DFT results

Calculations on a P-on-Si substitution complexed with a H interstitial in α-quartz silica (P3221, no. 154) (charge 0, C1 symmetry, local vibrational mode: the highest of 6, mainly a stretch of P-H) with r2SCAN yield an anharmonic fundamental wavenumber without mode coupling of 2359 cm⁻¹, a first-overtone band position including anharmonicity of 4638 cm⁻¹, a ν_anh(0→1) with D replacing H of 1709 cm⁻¹, an anharmonicity-corrected H/D isotopic wavenumber ratio of 1.380 and a percentage change in wavenumber from harmonic to anharmonic of -3.4 %.
Calculations on single Re adatom on freestanding single-layer h-BN with an B-centred tetravacancy (central B and its three neighbours removed) with r2SCAN+rVV10 (remark: not checked against measurements; the path didn't fully converge; leaving the opening costs more) yield a through-sheet diffusion barrier from where the atom lands of 0.16 eV.
With PBEsol, we obtain for the band of the Si-C stretch of CH3 bonded to Si (mixed with the wag of SiH2 bonded to C and Ge; one mode per cell) at the reacting site after the step SiH3CH3(g) → SiH2CH3* + H* (at the two atoms of one dimer (bare Ge and bare Ge)) on otherwise H-covered Si(001)-2×1 (2.4 nm² cell) (remark: the product may have lower forms) an average length of the stretching bonds of 1.874 angstrom.
Calculations on a neutral Ti vacancy in TiN (Fm-3m) (rich limits set by the pure elements or spontaneous vacancies, ignoring other compounds) with optB86b-vdW on r2SCAN geometries (remark: not checked against measurements) yield a formation energy in the Ti-rich limit of 2.52 eV and a formation energy in the N-rich limit of 0.00 eV.
With rev-vdW-DF2, we obtain for 1T-SnS2 (monolayer, free-standing), defect: V_Sn (remark: such values missed their lab check) a charge-state transition level (-1/-2) referenced to the VBM of 1.91 eV, a charge-state transition level (-1/-2) under the CBM of -0.42 eV and a vacuum-aligned ε(-1/-2) of -5.04 eV.
Calculations on the reaction Ru(cyclo[C(CHCH3)CHCHCHCH])(EtCp)* → Ru(EtCp)* + cyclo[C(CHCH3)CHCHCHCH]* on Ru/Si-terminated CsCl-type RuSi(110) with r2SCAN+rVV10//rev-vdW-DF2 (remark: the same calculation in rev-vdW-DF2 missed its lab check) yield a reaction barrier measured from the adsorbed reactant of 0.25 eV.
With HSE06 on r2SCAN geometries, we obtain for an O atom (neighbours In at 2.05 Å (which has 4 O), In at 2.16 Å (6 O), In at 2.38 Å (6 O), In at 2.41 Å (6 O); 1.82 Å from the defect) at an O vacancy (charge +2; the missing O was bonded to 3 In; nearest metals In at 2.2 Å, In at 2.4 Å, In at 2.6 Å, In at 3.2 Å and Zn at 3.3 Å) in amorphous In-Zn oxide (In:Zn = 2:1) (remark: such values missed their lab check; a learned potential made the glass; the sign means little, as η is near 1) a ¹⁷O quadrupolar coupling constant C_Q of 2.59 MHz and an EFG tensor asymmetry of 0.94.
Calculations on the reaction Ru(acac)3* → Ru(CH3C(O)CHC(CH2)O)(acac)2* + H* on Ru(0001) precovered with 5.0 O per nm² (1.59 nm² cell, acac: acetylacetonate) with RPBE//rev-vdW-DF2 (remark: any barrier to entering the layer is left out) yield an ETS relative to the gas-phase reactant of 2.13 eV.
Calculations on the reaction [CH3O3S]* + Hf(NMe2)4 → NMe2* + [CH3O3S]Hf(NMe2)3 (Hf(NMe2)4 = tetrakis(dimethylamido)hafnium) at a full inhibitor layer of methanesulfonic acid (bound by MeSO3H + NH2* → CH3SO3* + NH3; 3.4 per nm²) on amorphous Si3N4 with 4.3×10¹⁴ cm⁻² NH2 and 4.3×10¹⁴ cm⁻² NH (A = 1.16 nm², P = 10 Pa) with transition-state theory on ωB97M-V//r2SCAN+rVV10 (remark: not checked against measurements; a higher saddle may lie on the way; an unconfirmed saddle; its edge-sharing tetrahedra may be unusually reactive; one patch of a glass that a learned potential made; the slab has a lower form; with estimated vibrations) yield a log10 of the rate constant from the adsorbed state in s⁻¹ at 250 °C of -22.7.
Calculations on Ru(dmbd)(CO)3 adsorbed on Al-terminated RuAl(100) (dmbd: 2,3-dimethylbutadiene) with rev-vdW-DF2 (remark: this method missed its lab check on binding energies) yield a free energy of adsorption with harmonic vibrational contributions at 200 °C and 10 Pa of 0.25 eV, a free energy of adsorption with harmonic vibrational contributions at 300 °C and 10 Pa of 0.57 eV and a free energy of adsorption with harmonic vibrational contributions at 400 °C and 10 Pa of 0.88 eV.
Calculations on a Ga atom (in C2H6Ga; bonded to 2 C, and to 2 O of the surface) of reacted GaMe3 (split into C2H6Ga (on O) and CH3 (on Mo)) on Mo(110) with one threefold-site O atom per two top-layer Mo atoms (2×1 periodicity) (adsorbate coverage of 0.89 per nm²) with r2SCAN on r2SCAN+rVV10 geometries (remark: other products may be lower) yield a ground-state partial charge on Ga from Bader analysis of 1.45 e, a Bader charge of Ga with the core hole (hole charge included) of 1.74 e and a Bader electrons gained by the adsorbate upon core-hole creation (overestimates the charge transfer) of 0.46.
Calculations on F at the coincidence interface of Ir(111) with Ta-terminated WC-type TaN(0001) (one solute atom per 1.02 nm², matched at 16:13 surface cells, rotated by 13.9°, TaN strained by 2.7% and 2.7%) with RPBE (remark: the same calculation in r2SCAN missed its lab check; an idealized interface, with no sites tried inside the TaN; the conductor would break within itself first) yield a Rice-Wang ΔW_sep per solute, solute retained on the cleaved Ir surface (< 0 embrittling) of -0.51 eV.